| formula | space group | functional | result |
|---|---|---|---|
| Be2 Mg1 N2 | P-3m1 | HISS | HISS-predicted energy gap 6.19 eV; calculated excess of the smallest direct bandgap over the fundamental bandgap at the HISS level 1.41 eV |
| Mg3 Mn1 Ni5 | P-3m1 | r2SCAN meta-GGA | crystal density 5.82 g/cc; E_compound − E_competing phases 32 meV per atom; cohesive energy (E_coh) 3.67 eV per atom; DOS at the Fermi level 0.65 per eV per atom |